First-principles data

DSH gives CaHfF6 (C2/m) a calculated smallest direct gap of 14.06 eV.